{"compound": "FePtNi6", "space_group": "P4/mmm", "method": "DFT (PBE)", "formation energy [eV per atom]": -0.07}